Computed values

Within r2SCAN meta-GGA, HfTi4N (hafnium titanium nitride) (space group C2/c) is found to have a bulk elastic modulus of 141 GPa.